DFT results

At the ωB97M-V/SMD//B3LYP-D4 level, the first transition state for Ga–N bond cleavage in GaF2(H2O)-NHGa(OH)2(H2O) (GaN cluster model) by HCl in water (3 further explicit waters, etchant at 1 mol/L, its parts already together, a path on which the metal first binds the new group; at this point: Ga-Cl forms) shows a Wiberg bond order between the central Ga and the leaving N of 0.53, an intrinsic atomic orbital partial charge on the central gallium atom of 1.34 e, an IAO partial charge of the leaving nitrogen atom of -0.95 e and a Wiberg bond index (WBI) for the incipient Ga–Cl bond of 0.27.